{"compound": "Nb2Ru2Au", "space_group": "P4/mbm", "system": "Cu atom occupying an Au lattice site, 1 out of 6", "method": "mBEEF", "DOS within ~0.4 eV of EF [states/eV per atom]": 0.605}
{"compound": "Pt", "system": "(111)-cut slab, ~9 Å thick, outermost Pt replaced by Ni", "method": "DFT (r2SCAN)", "net magnetic moment μ [Bohr magnetons per atom]": 0.58}
{"compound": "Cu4TeSe5", "space_group": "Pmmn", "system": "As substituting for Se (next to 4 Cu), 1 in 20", "method": "DFT (PBEsol)", "ΔE_sub [eV]": 0.71}
{"compound": "Mo2C", "space_group": "Pnnm", "method": "DFT-LDA", "remark": "doubtful: the average over energy may be far from the value at the Fermi level itself, and can even change the other way", "DOS within ~0.4 eV of EF [states/eV per atom]": 0.585}